formula & system & theory & remark & lattice thermal conductivity at 300 K (with only the defect's force-constant change, as if it had no mass) [W/(m K)] \\
\hline
3C-silicon carbide & copper interstitial defect, defects of charge +1 at 1 × 10²⁰ cm⁻³, no scattering by free electrons or holes & PBEsol (partly with r2SCAN force constants) + T-matrix and Boltzmann transport & the same calculation in r2SCAN missed its lab check on dopants that give free carriers; the defect's scattering is probably a little low; may not be converged in the phonon mesh & 309 \\